Simulation summary

[rev-vdW-DF2] (CH3)2NNH2 on Mo(110) in the presence of preadsorbed Cp (2.3 × 10¹⁴ cm⁻²), lateral cell area: 1.75 nm²: q_ads (Bader) = 0.01 e, change in work function due to adsorption = -0.32 eV, ω_max of the adsorbate (harmonic) = 3256 cm-1